Relaxed structures from a DFT study of the Cd vacancy at the Cd core of the 30° Shockley partial in CdTe (F-43m)

They can include metastable forms and reference structures, such as a clean host or a free molecule. Learned potentials proposed many of the starting structures, and made any amorphous part.

The defect in the perfect supercell (Cd287Te288, charge +2, net moment 1.7 μB), relaxed in r2SCAN:
575
Lattice="24.0947 -22.7167 0 24.0947 22.7167 0 0 0 18.5481" pbc="T T T"
Te 24.091 -19.88 -0.001
Cd 26.77 -18.932 0
Te 26.775 -16.09 -0.001
Cd 21.42 -15.146 -0.001
Cd 29.455 -15.142 0
Te 13.387 -12.31 -0.002
Te 21.422 -12.304 -0.002
Te 29.461 -12.301 -0.002
Cd 16.064 -11.36 -0.001
Cd 24.101 -11.356 0
Te 16.064 -8.519 -0.001
Te 24.105 -8.515 -0.001
Cd 10.702 -7.577 0
Cd 18.742 -7.57 0
Cd 26.786 -7.57 -0.001
Te 10.704 -4.736 0
Te 18.74 -4.728 0.001
Te 26.779 -4.73 -0.001
Cd 5.346 -3.79 0
Cd 13.381 -3.787 0
Cd 21.418 -3.78 0.001
Te 45.502 -0.956 -0.001
Te 5.348 -0.949 0
Te 13.382 -0.945 0.001
Te 21.414 -0.939 0.002
Te 29.452 -0.949 -0.001
Cd 8.026 0 0
Cd 16.058 0.006 0.001
Cd 24.094 0.004 0.001
Te 8.03 2.841 0.001
Te 16.058 2.848 0.001
Te 24.09 2.844 0.001
Cd 10.706 3.793 0.001
Cd 18.733 3.803 0
Cd 26.769 3.787 0
Te 10.712 6.635 0.001
Te 26.766 6.627 0.001
Cd 21.407 7.587 0
Cd 29.445 7.569 0
Cd 37.481 7.565 -0.002
Te 29.443 10.409 0
Cd 24.076 11.36 -0.001
Cd 32.122 11.351 -0.001
Cd 16.048 11.514 0.001
Te 32.12 14.192 0
Te 26.76 17.981 -0.001
Cd 24.085 22.711 -0.001
Cd 38.894 -7.63 2.211
Cd 22.756 -18.931 2.318
Te 22.759 -16.09 2.317
Te 30.788 -16.092 2.319
Cd 17.404 -15.148 2.317
Cd 25.438 -15.143 2.318
Te 17.405 -12.306 2.316
Te 25.441 -12.301 2.317
Te 33.473 -12.3 2.316
Cd 20.083 -11.356 2.318
Cd 28.121 -11.355 2.318
Cd 36.153 -11.336 2.298
Te 12.045 -8.523 2.318
Te 20.085 -8.515 2.318
Te 28.137 -8.515 2.311
Te 36.162 -8.503 2.302
Cd 14.722 -7.574 2.319
Cd 22.764 -7.567 2.319
Cd 30.825 -7.574 2.303
Te 38.809 -4.761 2.299
Te 6.684 -4.739 2.318
Te 14.722 -4.732 2.319
Te 22.759 -4.727 2.32
Te 30.802 -4.734 2.312
Cd 9.362 -3.79 2.318
Cd 17.399 -3.782 2.319
Cd 25.438 -3.783 2.318
Cd 33.489 -3.805 2.299
Cd 41.476 -3.808 2.295
Te 33.472 -0.96 2.311
Te 41.493 -0.959 2.313
Te 1.33 -0.95 2.317
Te 9.364 -0.949 2.319
Te 17.398 -0.941 2.32
Te 25.433 -0.943 2.32
Cd 4.008 -0.003 2.319
Cd 12.04 0.001 2.319
Cd 20.074 0.01 2.32
Cd 28.113 -0.001 2.317
Cd 36.155 -0.034 2.301
Cd 44.166 -0.006 2.317
Te 4.012 2.837 2.318
Te 12.042 2.842 2.319
Te 28.109 2.839 2.319
Te 36.149 2.814 2.309
Te 44.173 2.837 2.317
Te 20.071 2.852 2.319
Cd 6.689 3.785 2.32
Cd 14.717 3.796 2.318
Cd 22.751 3.793 2.32
Cd 30.788 3.78 2.317
Cd 38.821 3.775 2.315
Te 14.715 6.638 2.316
Te 22.746 6.633 2.318
Te 30.786 6.621 2.318
Te 38.822 6.617 2.315
Cd 9.37 7.579 2.319
Cd 17.385 7.603 2.309
Cd 25.426 7.574 2.319
Cd 33.465 7.562 2.317
Te 17.375 10.444 2.297
Te 25.421 10.414 2.317
Te 33.464 10.404 2.318
Cd 20.055 11.372 2.315
Cd 28.101 11.355 2.318
Cd 36.14 11.353 2.318
Te 20.036 14.208 2.296
Te 28.096 14.195 2.317
Cd 22.718 15.145 2.306
Cd 30.776 15.138 2.318
Te 22.738 17.984 2.313
Cd 25.417 18.927 2.316
Te 24.092 -19.878 4.636
Cd 26.77 -18.932 4.638
Te 18.744 -16.09 4.635
Te 26.772 -16.091 4.637
Cd 21.422 -15.142 4.636
Cd 29.45 -15.145 4.638
Te 13.389 -12.31 4.635
Te 21.424 -12.301 4.635
Te 29.454 -12.305 4.637
Cd 16.066 -11.359 4.636
Cd 24.103 -11.354 4.636
Cd 32.134 -11.36 4.634
Te 16.066 -8.518 4.637
Te 24.11 -8.513 4.635
Te 32.139 -8.52 4.633
Cd 10.7 -7.579 4.637
Cd 18.744 -7.568 4.638
Cd 26.792 -7.571 4.631
Cd 34.823 -7.579 4.618
Te 10.702 -4.738 4.637
Te 18.741 -4.727 4.638
Te 26.781 -4.731 4.635
Te 34.809 -4.737 4.633
Te 42.822 -4.733 4.628
Cd 5.342 -3.792 4.636
Cd 13.379 -3.787 4.637
Cd 21.418 -3.778 4.639
Cd 29.461 -3.79 4.632
Cd 37.493 -3.805 4.615
Te 5.347 -0.952 4.637
Te 37.486 -0.96 4.631
Te 13.38 -0.946 4.638
Te 21.414 -0.937 4.64
Te 29.455 -0.949 4.635
Te 45.506 -0.948 4.635
Cd 8.024 -0.004 4.638
Cd 16.056 0.006 4.637
Cd 24.094 0.005 4.639
Cd 32.134 -0.01 4.63
Cd 40.161 -0.008 4.631
Te 8.027 2.836 4.638
Te 16.055 2.848 4.637
Te 24.089 2.846 4.639
Te 32.131 2.831 4.633
Te 40.161 2.835 4.634
Cd 10.702 3.787 4.638
Cd 18.73 3.803 4.636
Cd 26.769 3.787 4.638
Cd 34.811 3.767 4.629
Cd 42.837 3.785 4.635
Te 10.705 6.626 4.638
Te 18.723 6.645 4.631
Te 26.765 6.627 4.639
Te 34.808 6.611 4.633
Cd 13.379 7.583 4.637
Cd 21.405 7.58 4.636
Cd 29.445 7.568 4.638
Cd 37.483 7.565 4.635
Te 13.378 10.419 4.631
Te 21.399 10.421 4.634
Te 29.441 10.408 4.637
Cd 32.121 11.349 4.637
Cd 16.056 11.37 4.633
Cd 24.079 11.362 4.635
Te 16.047 14.206 4.625
Te 24.067 14.201 4.628
Te 32.117 14.19 4.638
Cd 18.723 15.142 4.632
Cd 26.75 15.141 4.633
Te 26.758 17.98 4.635
Cd 21.402 18.927 4.635
Cd 24.088 22.715 4.637
Cd 22.756 -18.93 6.955
Te 22.758 -16.089 6.955
Te 30.786 -16.093 6.956
Cd 17.406 -15.144 6.954
Cd 25.436 -15.143 6.955
Te 17.408 -12.302 6.954
Te 25.439 -12.302 6.955
Te 33.466 -12.305 6.956
Cd 20.086 -11.354 6.955
Cd 28.118 -11.358 6.956
Te 12.045 -8.524 6.955
Te 20.09 -8.513 6.955
Te 28.123 -8.518 6.955
Te 36.138 -8.518 6.954
Cd 14.722 -7.574 6.955
Cd 22.77 -7.566 6.955
Cd 30.804 -7.574 6.955
Cd 38.814 -7.571 6.956
Te 6.682 -4.74 6.955
Te 14.721 -4.732 6.956
Te 22.761 -4.726 6.956
Te 30.795 -4.735 6.954
Te 38.815 -4.732 6.953
Cd 9.359 -3.792 6.956
Cd 17.398 -3.781 6.956
Cd 25.442 -3.784 6.956
Cd 33.475 -3.793 6.953
Cd 41.494 -3.793 6.954
Te 9.363 -0.952 6.956
Te 33.471 -0.952 6.953
Te 1.332 -0.948 6.955
Te 17.396 -0.939 6.957
Te 25.436 -0.944 6.956
Te 41.495 -0.95 6.953
Cd 4.01 -0.003 6.956
Cd 12.039 -0.002 6.956
Cd 20.072 0.014 6.957
Cd 28.116 -0.003 6.955
Cd 36.151 -0.014 6.952
Cd 44.17 -0.001 6.954
Te 4.012 2.837 6.956
Te 12.041 2.838 6.957
Te 28.112 2.838 6.955
Te 36.148 2.829 6.953
Te 44.174 2.84 6.954
Te 20.067 2.857 6.958
Cd 6.689 3.784 6.956
Cd 14.715 3.791 6.957
Cd 22.748 3.794 6.957
Cd 30.792 3.777 6.954
Cd 38.824 3.781 6.953
Te 14.714 6.631 6.958
Te 22.743 6.635 6.958
Te 30.788 6.618 6.954
Te 38.824 6.622 6.953
Cd 9.368 7.573 6.957
Cd 17.39 7.581 6.958
Cd 25.423 7.575 6.956
Cd 33.468 7.557 6.954
Te 17.387 10.421 6.959
Te 25.418 10.416 6.956
Te 33.465 10.4 6.954
Cd 12.051 11.36 6.956
Cd 20.064 11.365 6.957
Cd 28.099 11.355 6.955
Cd 36.141 11.351 6.954
Te 20.062 14.203 6.958
Te 28.089 14.195 6.956
Cd 22.74 15.147 6.956
Cd 30.77 15.136 6.955
Te 22.743 17.985 6.955
Cd 25.421 18.929 6.955
Te 24.093 -19.877 9.273
Cd 26.771 -18.931 9.274
Te 18.744 -16.09 9.273
Te 26.773 -16.091 9.274
Cd 21.422 -15.142 9.273
Cd 29.45 -15.145 9.275
Te 13.389 -12.31 9.273
Te 21.424 -12.3 9.274
Te 29.455 -12.305 9.275
Cd 16.066 -11.359 9.273
Cd 24.103 -11.354 9.274
Cd 32.134 -11.359 9.278
Te 16.066 -8.518 9.273
Te 24.11 -8.513 9.276
Te 32.139 -8.519 9.276
Cd 10.7 -7.579 9.273
Cd 18.744 -7.568 9.273
Cd 26.792 -7.57 9.279
Cd 34.823 -7.577 9.29
Te 10.702 -4.738 9.274
Te 18.741 -4.727 9.274
Te 26.781 -4.731 9.276
Te 34.808 -4.736 9.273
Te 42.822 -4.732 9.28
Cd 5.343 -3.792 9.275
Cd 13.379 -3.787 9.274
Cd 21.418 -3.778 9.274
Cd 29.461 -3.789 9.277
Cd 37.492 -3.802 9.289
Te 5.347 -0.952 9.275
Te 37.485 -0.957 9.274
Te 13.38 -0.946 9.275
Te 21.414 -0.937 9.274
Te 29.455 -0.949 9.274
Te 45.507 -0.947 9.274
Cd 8.024 -0.004 9.275
Cd 16.056 0.007 9.276
Cd 24.094 0.005 9.274
Cd 32.135 -0.01 9.276
Cd 40.161 -0.008 9.276
Te 8.027 2.836 9.275
Te 16.055 2.848 9.277
Te 24.09 2.845 9.274
Te 32.131 2.832 9.274
Te 40.161 2.835 9.272
Cd 10.703 3.787 9.275
Cd 18.73 3.804 9.28
Cd 26.77 3.786 9.273
Cd 34.812 3.768 9.277
Cd 42.837 3.786 9.273
Te 10.705 6.626 9.276
Te 18.723 6.647 9.286
Te 26.766 6.626 9.273
Te 34.809 6.611 9.274
Cd 13.379 7.583 9.277
Cd 21.404 7.581 9.279
Cd 29.446 7.567 9.272
Cd 37.483 7.565 9.272
Te 13.378 10.42 9.283
Te 21.399 10.422 9.281
Te 29.442 10.408 9.273
Cd 32.121 11.349 9.271
Cd 16.055 11.371 9.284
Cd 24.079 11.362 9.277
Te 16.045 14.207 9.289
Te 24.066 14.201 9.284
Te 32.117 14.19 9.272
Cd 18.722 15.144 9.283
Cd 26.748 15.141 9.278
Te 26.758 17.98 9.275
Cd 21.402 18.928 9.275
Cd 24.089 22.716 9.274
Cd 22.757 -18.931 11.592
Te 22.76 -16.089 11.592
Te 30.789 -16.091 11.593
Cd 17.404 -15.148 11.591
Cd 25.439 -15.142 11.592
Te 17.405 -12.306 11.592
Te 25.442 -12.301 11.594
Te 33.474 -12.299 11.596
Cd 20.083 -11.356 11.592
Cd 28.122 -11.355 11.594
Cd 36.154 -11.334 11.616
Te 12.045 -8.523 11.591
Te 20.085 -8.515 11.592
Te 28.136 -8.515 11.599
Te 36.16 -8.501 11.606
Cd 14.722 -7.573 11.591
Cd 22.764 -7.567 11.592
Cd 30.823 -7.573 11.606
Te 38.808 -4.755 11.605
Te 6.685 -4.739 11.592
Te 14.721 -4.732 11.593
Te 22.759 -4.726 11.592
Te 30.802 -4.733 11.596
Cd 9.362 -3.79 11.592
Cd 17.398 -3.782 11.592
Cd 25.438 -3.783 11.594
Cd 33.489 -3.803 11.608
Cd 41.477 -3.807 11.613
Te 33.471 -0.958 11.595
Te 41.493 -0.957 11.593
Te 1.331 -0.95 11.593
Te 9.365 -0.949 11.594
Te 17.397 -0.94 11.594
Te 25.434 -0.943 11.592
Cd 4.01 -0.003 11.593
Cd 12.041 0.001 11.593
Cd 20.074 0.01 11.594
Cd 28.113 -0.002 11.593
Cd 36.155 -0.033 11.604
Cd 44.166 -0.005 11.592
Te 4.013 2.837 11.593
Te 12.043 2.843 11.595
Te 28.11 2.839 11.591
Te 36.149 2.816 11.597
Te 44.174 2.837 11.591
Te 20.071 2.852 11.596
Cd 6.69 3.786 11.593
Cd 14.717 3.798 11.596
Cd 22.751 3.793 11.594
Cd 30.789 3.78 11.591
Cd 38.822 3.775 11.591
Te 14.715 6.639 11.6
Te 22.747 6.633 11.595
Te 30.787 6.621 11.591
Te 38.822 6.618 11.592
Cd 9.371 7.58 11.595
Cd 17.384 7.605 11.608
Cd 25.426 7.574 11.592
Cd 33.465 7.562 11.59
Te 17.373 10.447 11.621
Te 25.421 10.414 11.594
Te 33.464 10.404 11.591
Cd 20.054 11.373 11.6
Cd 28.101 11.354 11.592
Cd 36.14 11.353 11.59
Te 20.032 14.21 11.62
Te 28.096 14.195 11.593
Cd 22.715 15.145 11.607
Cd 30.776 15.137 11.592
Te 22.739 17.984 11.596
Cd 25.419 18.927 11.594
Cd 38.89 -7.622 11.699
Te 24.092 -19.88 13.911
Cd 26.771 -18.931 13.911
Te 18.742 -16.096 13.91
Te 26.776 -16.09 13.912
Cd 21.42 -15.146 13.91
Cd 29.456 -15.142 13.912
Te 13.387 -12.31 13.91
Te 21.422 -12.304 13.911
Te 29.462 -12.301 13.913
Cd 16.064 -11.36 13.909
Cd 24.101 -11.355 13.911
Cd 32.142 -11.35 13.917
Te 16.064 -8.518 13.91
Te 24.105 -8.514 13.911
Te 32.175 -8.512 13.921
Cd 10.702 -7.577 13.91
Cd 18.742 -7.569 13.91
Cd 26.786 -7.569 13.912
Te 34.832 -4.752 13.912
Te 10.704 -4.736 13.911
Te 18.739 -4.728 13.911
Te 26.779 -4.73 13.912
Te 42.81 -4.749 13.928
Cd 5.346 -3.79 13.911
Cd 13.38 -3.786 13.911
Cd 21.418 -3.78 13.911
Cd 29.461 -3.79 13.915
Te 37.49 -0.993 13.92
Te 45.503 -0.955 13.91
Te 5.349 -0.949 13.912
Te 13.382 -0.944 13.912
Te 21.414 -0.939 13.912
Te 29.453 -0.949 13.911
Cd 8.027 0 13.912
Cd 16.058 0.006 13.912
Cd 24.094 0.004 13.911
Cd 32.134 -0.01 13.914
Cd 40.155 -0.018 13.915
Te 8.03 2.841 13.912
Te 16.057 2.849 13.913
Te 24.091 2.844 13.912
Te 32.128 2.832 13.91
Te 40.158 2.826 13.911
Cd 10.706 3.794 13.913
Cd 18.732 3.803 13.915
Cd 26.77 3.787 13.911
Cd 34.806 3.771 13.91
Cd 42.836 3.778 13.91
Te 10.712 6.635 13.913
Te 18.727 6.645 13.919
Te 26.767 6.627 13.911
Te 34.806 6.614 13.91
Cd 13.384 7.606 13.918
Cd 21.407 7.586 13.914
Cd 29.446 7.568 13.909
Cd 37.481 7.565 13.909
Te 13.391 10.44 13.931
Te 21.397 10.424 13.918
Te 29.443 10.409 13.91
Cd 24.076 11.36 13.913
Cd 32.122 11.351 13.909
Cd 16.046 11.51 13.921
Te 24.071 14.199 13.916
Te 32.12 14.192 13.91
Cd 18.586 15.108 13.922
Cd 26.752 15.141 13.912
Te 26.761 17.981 13.911
Cd 21.386 18.918 13.915
Cd 24.087 22.712 13.911
Cd 34.892 -7.612 14.008
Cd 37.55 -3.855 14.008
Te 15.911 14.302 14.133
Cd 22.749 -18.94 16.229
Te 22.756 -16.097 16.229
Te 30.801 -16.079 16.23
Cd 17.404 -15.148 16.228
Cd 25.434 -15.147 16.229
Te 17.404 -12.306 16.228
Te 25.44 -12.304 16.229
Te 33.499 -12.277 16.23
Cd 20.082 -11.357 16.229
Cd 28.119 -11.356 16.23
Cd 36.156 -11.216 16.233
Te 12.045 -8.522 16.229
Te 20.084 -8.516 16.229
Te 28.13 -8.516 16.23
Te 36.401 -8.423 16.224
Cd 14.722 -7.573 16.229
Cd 22.763 -7.568 16.23
Cd 30.815 -7.576 16.229
Te 38.813 -5.01 16.225
Te 6.686 -4.737 16.23
Te 14.722 -4.732 16.23
Te 22.758 -4.727 16.23
Te 30.805 -4.735 16.229
Cd 9.363 -3.789 16.23
Cd 17.399 -3.782 16.23
Cd 25.437 -3.784 16.23
Cd 33.5 -3.812 16.227
Cd 41.366 -3.849 16.227
Te 33.472 -0.962 16.228
Te 41.48 -0.989 16.228
Te 1.333 -0.948 16.229
Te 9.365 -0.948 16.23
Te 17.398 -0.94 16.231
Te 25.433 -0.944 16.23
Cd 4.013 0.001 16.23
Cd 12.042 0.002 16.23
Cd 20.075 0.009 16.231
Cd 28.113 -0.001 16.229
Cd 36.154 -0.025 16.228
Cd 44.154 -0.027 16.228
Te 4.018 2.843 16.23
Te 12.044 2.844 16.231
Te 28.109 2.839 16.23
Te 36.146 2.821 16.228
Te 44.166 2.82 16.228
Te 20.072 2.851 16.231
Cd 6.696 3.795 16.23
Cd 14.719 3.797 16.231
Cd 22.752 3.794 16.231
Cd 30.788 3.781 16.228
Cd 38.82 3.775 16.227
Te 14.719 6.639 16.232
Te 22.747 6.633 16.231
Te 30.786 6.622 16.229
Te 38.821 6.618 16.228
Cd 9.387 7.598 16.231
Cd 17.387 7.617 16.233
Cd 25.426 7.575 16.23
Cd 33.464 7.563 16.228
Te 25.422 10.414 16.23
Te 33.464 10.404 16.229
Te 17.363 10.451 16.233
Cd 20.037 11.385 16.23
Cd 28.101 11.355 16.229
Cd 36.14 11.353 16.228
Te 20.028 14.218 16.231
Te 28.098 14.195 16.229
Cd 22.708 15.141 16.229
Cd 30.778 15.138 16.229
Te 22.741 17.982 16.229
Cd 25.421 18.928 16.229
Te 15.912 14.302 18.32
Cd 34.898 -7.616 18.447
Cd 37.549 -3.859 18.447
Te 18.742 -16.096 18.545
Cd 32.141 -11.35 18.543
Te 32.178 -8.512 18.535
Te 34.832 -4.755 18.541
Te 42.808 -4.752 18.528
Cd 29.461 -3.79 18.542
Te 37.491 -0.997 18.534
Cd 32.133 -0.01 18.541
Cd 40.154 -0.019 18.54
Te 32.127 2.832 18.546
Te 40.158 2.826 18.544
Cd 34.806 3.771 18.545
Cd 42.835 3.777 18.546
Te 18.728 6.644 18.545
Te 34.805 6.614 18.546
Cd 13.384 7.605 18.546
Te 13.393 10.439 18.531
Te 21.397 10.424 18.543
Te 24.071 14.2 18.542
Cd 18.587 15.103 18.546
Cd 26.753 15.141 18.546
Cd 21.383 18.917 18.542
